Calculated properties

[HSE06 hybrid DFT] alpha-quartz O2Si, oxygen–silicon divacancy, charge +1, spin 1/2, about C1 symmetry, nucleus: Si with 4 O at 1.57 to 1.90 Å, 1.9 Å from the atom with the most spin (remark: this charge is never the stable one): atomic spin population (Voronoi partitioning) = -0.003 electrons, local s-channel spin population (PAW-sphere projection) = -0.001 electrons, atomic p spin population ρp (PAW sphere) = -0.002 electrons, d-orbital spin population in the atom's PAW sphere = 0.001 electrons
[PBEsol on HSE06 geometries] Si, defect pair of aluminum at a substitutional site and an interstitial nickel atom, charge 0, spin 1/2, about Cs symmetry, nucleus: Ni with 5 Si at 2.31 to 2.38 Å and 1 Al at 2.36 Å, part of the defect and with the most spin: atomic spin population (Voronoi partitioning) = 0.159 electrons
[PBEsol on HSE06 geometries] 4H-CSi, defect pair of silicon-site magnesium and the silicon vacancy, 4H polytype, charge +1, spin 3/2, on the quasi-cubic site of Si and the quasi-cubic site of Si, about C1 symmetry, nucleus: Si with 4 C at 1.83 to 1.90 Å, 1.83 Å from the atom with the most spin (remark: a state with opposed spins is lower; the ground state is unsure): atomic spin population (Voronoi partitioning) = 0.016 electrons
[HSE06 hybrid DFT] rutile SnO2 (P42/mnm), vacancy of Sn next to interstitial H, charge -2, spin 1/2, about C1 symmetry, nucleus: Sn with 6 O at 1.94 to 2.13 Å, 2.1 Å from the atom with the most spin: atomic spin population (Voronoi partitioning) = -0.005 electrons, local s-channel spin population (PAW-sphere projection) = -0.004 electrons, atomic p spin population ρp (PAW sphere) = -0.007 electrons, d-orbital spin population in the atom's PAW sphere = -0.001 electrons, f-projected spin magnetization within the atom's PAW sphere = 0.002 electrons
[HSE06 hybrid DFT] β-N4Si3, interstitial iron atom, charge +2, spin 2, about Ci symmetry, nucleus: Si with 4 N at 1.72 to 1.78 Å, 3.47 Å from the atom with the most spin, mean of 2 alike, the 2nd highest in isotropic coupling's size of 3 such: atomic spin population (Voronoi partitioning) = 0.002 electrons, d-orbital spin population in the atom's PAW sphere = 0.001 electrons
[HSE06 hybrid DFT] monoclinic HfO2 (P21/c), Al on Hf's site next to N on O's site, charge +1, spin 1/2, on the O site with 3 Hf at a mean 2.08 Å, about C1 symmetry, nucleus: Hf with 7 O at 2.03 to 2.27 Å, 4.38 Å from the atom with the most spin (remark: this charge is never the stable one): atomic spin population (Voronoi partitioning) = 0.002 electrons, d-orbital spin population in the atom's PAW sphere = 0.002 electrons
[PBEsol on HSE06 geometries] corundum (Al2O3), aluminum-site iron, charge +2, spin 3/2, about C3 symmetry, nucleus: Fe with 6 O at 1.80 to 1.91 Å, part of the defect and with the most spin: atomic spin population (Voronoi partitioning) = 2.232 electrons
[PBEsol on HSE06 geometries] zinc-blende SiGe (F-43m), interstitial F, an ordered alloy, charge 0, spin 1/2, about Cs symmetry, nucleus: F with 1 Si at 1.64 Å, part of the defect, 2.2 Å from the atom with the most spin (remark: this charge is never the stable one): atomic spin population (Voronoi partitioning) = 0.029 electrons